Simulation summary

[LAK] InTl2I3 (Cmmm), external pressure of 4.5 GPa: electron band mass = 0.24 m0
[GGA-PBEsol] Sc2O2S (P63/mmc), +1.5% uniaxial strain along [1-100], other dimensions held (remark: without LO-TO splitting): highest-frequency Γ mode without LO–TO splitting = 605 1/cm